Calculated properties

With HSE06-D3(BJ)//r2SCAN+rVV10, we obtain for the reaction Zr-O-H* + LaCp3 → Zr-O-La(C5H5)2* + CpH (next cycle's ligand exchange; following O-H* + ZrCl4 → O-ZrCl3* + HCl and then O-ZrCl3* + H2O → O-ZrCl2(OH)* + HCl and then O-ZrCl2(OH)* + H2O → O-ZrCl(OH)2* + HCl and then O-ZrCl(OH)2* + H2O → O-Zr(OH)3* + HCl; the grafted Zr is bonded to one O and one OH of the surface) on OH-terminated α-cristobalite SiO2(101) with 4.9 OH nm⁻² as single silanols (cell area 1.63 nm²) a vacuum-aligned lowest empty level of the slab after reaction and purge of any gaseous product of -1.54 eV.
With r2SCAN+rVV10, we obtain for the non-polar Pbcn phase of HfO2 with 6.25% of the cations replaced by Ce (film constrained in plane to the (001) net of the polar phase, biaxially strained by +1%, own lowest-energy orientation, alloy modeled by one Hf30Ce2O64 SQS) an ECN of Ce of 5.9, an average bond length of Ce of 2.251 Å, an ECN of Hf of 5.9, an average bond length of Hf of 2.101 Å, an ECN of O of 2.9 and an average bond length of O of 2.107 Å.
Calculations on a C atom (in C2H5Zn; bonded to 2 H, C and Zn) of the adsorbed product of the step ZnEt2 → ZnEt* + Et* on bare (110) face of InAs (coverage 0.64 × 10¹⁴ cm⁻²) with r2SCAN on r2SCAN+rVV10 geometries (remark: the product may have lower forms) yield an initial-state Bader charge of C (no core hole) of -0.25 e, a Bader atomic charge q(C) in the core-hole final state, hole charge counted of -1.15 e and an increase in the adsorbate's Bader electron population with the core hole (an overestimate of the charge transfer) of 0.35.
Calculations on the aluminum-phosphorus pair (Al_Si–P_Si) in zircon (ZrSiO4) (charge +1, spin 1/2, about Cs symmetry, nucleus: Si with 4 O at 1.62 to 1.63 Å, 3.54 Å from the atom with the most spin, mean of 2 alike) with r2SCAN on HSE06 geometries yield a Voronoi spin population of the atom of -0.001 electrons.
With r2SCAN ΔSCF on r2SCAN+rVV10 geometries, we obtain for a Cl atom (in Cl4Ta; bonded to Ta, and to Si of the surface) of reacted TaCl5 (split into Cl4Ta (on Si) and Cl (on Si)) on bare Si(100), with buckled dimers (p(2×2)) (coverage 0.85 per nm²) (remark: not checked against measurements; other products may be lower) a Cl 2p3/2 BE shift from the 5-atom average of Cl bonded to Ta in gas-phase TaCl5 of -1.32 eV, a Cl 2p3/2 initial-state CLS relative to the Cl bonded to Ta in the free TaCl5 molecule, mean of 5 such atoms of 0.58 eV and a ΔBE_final(Cl 2p3/2) vs. Cl bonded to Ta in gas-phase TaCl5, averaged over 5 atoms of this kind of -1.90 eV.
With HISS, we obtain for nitrogen on the sulfur site in zinc blende ZnS (spin magnetic moments of 1 and 0 μB in charge states 0 and -1, respectively) (remark: such values missed their lab check) an energy released on relaxing charge state -1 from the equilibrium geometry of charge state 0 to its own of 2.06 eV.
Calculations on the reaction Sn* + 4 F* + 2 Zn(C2H5)2(g) → Sn vacancy + SnF2(C2H5)2(g) + 2 ZnF(C2H5)(g) at a top Sn atom (originally bonded to 6 F) on SnF4(001) (1.65 nm² supercell) with rev-vdW-DF2//r2SCAN+rVV10 (remark: r2SCAN+rVV10 missed its lab check on which materials etch) yield an overall reaction energy, normalized per atom removed of 1.64 eV.
With rev-vdW-DF2, we obtain for AlH(CH3)2 adsorbed on Al-terminated Al3Ta(110) precovered with 17.2 Al per nm² (1.4 nm² cell) (remark: this method missed its lab check on clean surfaces) an adsorption energy (negative values indicate binding) of -1.15 eV and an adsorption energy penalty vs. the clean surface (positive = weaker binding) of 0.55 eV.
Calculations on the homogeneous gas reaction in which CuCl oxidatively adds GeH4 to afford CuH(GeH3)Cl with transition-state theory with Eckart tunneling on ωB97M-V//ωB97X-D3(BJ) (remark: this method missed its lab check on rates; needs a change of spin, so may be far slower; may be far slower at low pressure; a path in another spin may be far faster) yield a common logarithm of the high-pressure-limit reaction probability per collision at 100 °C on the triplet potential energy surface of -37.7, a common logarithm of the high-pressure-limit reaction probability per collision at 200 °C on the triplet potential energy surface of -30.0, a common logarithm of the high-pressure-limit reaction probability per collision at 300 °C on the triplet potential energy surface of -25.0 and a common logarithm of the high-pressure-limit reaction probability per collision at 400 °C on the triplet potential energy surface of -21.4.
With ωB97M-V//ωB97X-D3(BJ), we obtain for an intermediate in the insertion reaction ScBr3 + SiF2 → Sc(SiBrF2)Br2 in the gas phase (singlet state, old and new bonds both present) (remark: not checked against measurements) a H(298 K) − ΣH(free reactants, 298 K) of -97.9 kJ mol⁻¹.
Calculations on a complex of vanadium on the silicon site and a carbon vacancy defect in 4H-SiC (P6_3mc) (4H polytype, charge +1, spin 1, on the hexagonal site of C and the hexagonal site of Si, about C3v symmetry, nucleus: C with 4 Si at 1.88 to 1.89 Å, 3.83 Å from the atom with the most spin, mean of 3 alike) with DD-PBE0 on HSE06 geometries yield a ¹³C isotropic hyperfine parameter a_iso of 0.91 MHz, a dipolar part of the ¹³C hyperfine interaction, (A∥ − A_iso)/2 of 0.34 MHz and a Voronoi spin population of the atom of 0.001 electrons.
Calculations on the aqueous [Ru(H2PO4)2(OH)(H2O)3] complex (octahedral, doublet, ligand bound by 2 phosphoryl O, protonated at phosphoryl O ×4; ligand, in any protonation state: phosphate) with ωB97M-V/SMD//B3LYP-D4 with 12 explicit outer waters yield a total intrinsic atomic orbital (IAO) charge on the outer waters of 0.29 e.
Calculations on an O vacancy (charge 0) in a-GaZnO (Ga:Zn = 1:2) with r2SCAN (remark: not checked against measurements; a learned potential made the glass; with the core hole its sign may differ; some sites include a lasting rearrangement of the glass) yield an O 1s core-level shift ΔE_B in the initial-state approximation, averaged over all O within 4 Å of the defect and referenced to those atoms without the defect (mean value for 28 sites) of -0.05 eV, an initial-state O 1s core-electron binding energy shift (ΔCEBE) from the same atoms in the defect-free host, averaged over O within 4 Å of the defect, minimum of 28 sites sampled of -0.39 eV, an initial-state O 1s core-electron binding energy shift (ΔCEBE) from the same atoms in the defect-free host, averaged over O within 4 Å of the defect, maximum of 28 sites sampled of 0.09 eV and a scatter (1σ) of the initial-state O 1s binding-energy shift among 28 sites, each averaged over the O within 4 Å of the defect, relative to the same atoms without it of 0.11 eV.
Calculations on one Ni atom adsorbed on the Mo(110) slab with an applied equibiaxial tensile strain of 3% with transition-state theory on r2SCAN+rVV10 (remark: not checked against measurements) yield a jump rate per path along the easiest diffusion direction at 25 °C of 140000 s⁻¹, a jump rate per path along the easiest diffusion direction at 100 °C of 3.4e+06 s⁻¹, a jump rate per path along the easiest diffusion direction at 250 °C of 1.3e+08 s⁻¹ and a jump rate per path along the easiest diffusion direction at 400 °C of 1e+09 s⁻¹.
Calculations on the gas-phase protolysis GeCl4 + CH3CH(CH3)OH → GeCl3OCH(CH3)2 + HCl with CCSD(T)//ωB97X-D3(BJ) (remark: the same calculation in ωB97M-V missed its lab check on activation energies; its basis overbinds saddles with such heavy atoms, so the barrier is probably too low) yield a 298 K activation enthalpy for the singlet channel measured from the separated-reactant asymptote of 60.4 kJ mol⁻¹.
With HSE06, we obtain for the calcium-germanium pair (Ca_Ga–Ge_Ga) in hexagonal GaN (charge +1, spin 1/2, about C1 symmetry, nucleus: N with 3 Ga at 1.96 to 1.98 Å and 1 Ca at 2.25 Å, with the most spin) a l = 1 component of the spin population in the atom's PAW sphere of 0.507 electrons.